Computed values

## HfZrO4 (Pc), Y on Zr's site, polar orthorhombic phase, Hf and Zr in alternate (001) planes, charge +1, spin 1, about C1 symmetry
DD-PBE0 on HSE06 geometries results
remark: a lower, rearranged state exists
sum of Hf atomic spin populations: -0.04 electrons
sum of O atomic spin populations: 2.07 electrons
sum of Y atomic spin populations: -0.01 electrons
sum of Zr atomic spin populations: -0.03 electrons

## hafnon (HfSiO₄), tin substitutional on hafnium (Sn_Hf), charge: -1 e, spin state: S = 1/2, approximate point group: -42m (D2d)
PBEsol on HSE06 geometries results
remark: this charge is never the stable one
sum of Hf atomic spin populations: 0.02 electrons
sum of O atomic spin populations: 0.54 electrons
sum of Si atomic spin populations: 0.03 electrons
sum of Sn atomic spin populations: 0.40 electrons

## monoclinic HfO2 (P21/c), S on O's site next to Si on Hf's site, charge +1, spin 1/2, on the O site with 4 Hf at a mean 2.20 Å, about C1 symmetry
r2SCAN on HSE06 geometries results
remark: this charge is never the stable one
sum of Hf atomic spin populations: 0.03 electrons
sum of O atomic spin populations: 0.50 electrons
sum of S atomic spin populations: 0.47 electrons
sum of Si atomic spin populations: -0.01 electrons

## β-Si₃N₄, complex formed by an oxygen substitutional on nitrogen and a hafnium substitutional on silicon (O_N–Hf_Si), q = 0, S = 1/2, 3-fold coordinated N site with a mean Si–N distance of 1.73 Å, approximate Cs symmetry
PBEsol on HSE06 geometries results
remark: this charge is never the stable one
sum of Hf atomic spin populations: 0.41 electrons
sum of N atomic spin populations: 0.28 electrons
sum of O atomic spin populations: 0.03 electrons
sum of Si atomic spin populations: 0.28 electrons

## α-quartz SiO₂ (P3₂21, #154), complex formed by a tin substitutional on silicon and a hafnium substitutional on silicon (Sn_Si–Hf_Si), +1 charge state, S = 1/2, symmetry close to C1
hybrid DFT (HSE06) results
sum of Hf atomic spin populations: -0.01 electrons
sum of O atomic spin populations: 1.02 electrons
sum of Si atomic spin populations: 0.00 electrons
sum of Sn atomic spin populations: -0.01 electrons